Computed values

compound, case, theory, remark, result
"bond-breaking step CH3OH* → CH2OH* + H* on chlorine-precovered molybdenum (321), 7.2 Cl nm⁻²", 1.11 nm² cell, harmonic transition-state theory on r2SCAN+rVV10//rev-vdW-DF2, the same calculation in rev-vdW-DF2 missed its lab check on clean surfaces' barriers, "log10 k_fwd (s⁻¹) at 200 °C -0.4; log10 k_fwd (s⁻¹) at 300 °C 1.9; log10 k_fwd (s⁻¹) at 400 °C 3.6; log10 of the reverse rate coefficient in s⁻¹ per surface site at 300 °C, for unit coverages of the reacting species 1.2; log₁₀ of the reaction probability per gas-surface collision at 300 °C, without blocking by the layer -5.4"
reaction Ir(Cp)* → Ir(cyclo[CCHCHCHCH])* + H* on Ir(100), -, harmonic transition-state theory on RPBE//rev-vdW-DF2, -, log10 k_fwd (s⁻¹) at 200 °C -5.9; log10 k_fwd (s⁻¹) at 300 °C -2.8; log10 k_fwd (s⁻¹) at 400 °C -0.6